Simulation summary

r2SCAN gives Se substituting for O (site 2 of 2) in Pb3O4 in P42/mbc (1 in 16) a cell length c of 6.723 Å, an average nearest-neighbor distance at the 3-coordinate dopant site of 2.722 Å and a change in average atomic volume of 2.290 %.
r2SCAN gives Se replacing O (Se_O) in Cu6ZnO8 in I4/mmm (1 of 16 replaced) a cell length c of 9.195 Å, an average nearest-neighbor distance at the 3-coordinate dopant site of 2.219 Å and a change in average atomic volume of 5.736 %.